Formula; Space group; System; Theory; Remark; Result
C32H28F6N8O4Zn; P-1; Cl-for-F substitution (Cl_{F}), Wyck. 2i, x/a = 0.5, y/b = 1.0, z/c = 0.66; r2SCAN+rVV10 with HSE06 band edges; -; "unpaired electrons (charge 0) 0.00; unpaired electrons (charge -1) 1; unpaired electrons (charge -2) 0.00"
Sm2Ti2O5S2; I4/mmm; N-for-S substitution (N_{S}); r2SCAN with HSE06 band edges; further charges may be stable; "unpaired electrons (charge 0) 1; unpaired electrons (charge -1) 0.00"
4BS (tetrabasic lead sulfate); -; F-for-O substitution (F_{O}), 4e site (0.14, 0.67, 0.21); r2SCAN with HSE06 band edges; -; "unpaired electrons (charge +1) 0.00; unpaired electrons (charge 0) 1; unpaired electrons (charge -1) 0.00"
chalcopyrite lithium aluminum telluride; -; Si-for-Al substitution (Si_{Al}); r2SCAN+rVV10 with HSE06 band edges; -; "unpaired electrons (charge +1) 0.00; unpaired electrons (charge 0) 1; unpaired electrons (charge -1) 0.00"